Computed values

a Ga vacancy near the interface of SiO₂ on the polar faces of Al₀.₂₅Ga₀.₇₅N (5.8 Å into the Al0.25Ga0.75N from interface 1, the metal face, (0001), of Al0.25Ga0.75N against SiO2, at a site bonded to 4 N) was studied in HISS (remark: one site in one model; a metastable level in HSE06; the defect moves or rebonds away from this site; a broken-symmetry spin state; the same calculation in HSE06 missed its lab check), where its ε(+2/+1) − E_VBM, Al₀.₂₅Ga₀.₇₅N equals 0.48 eV.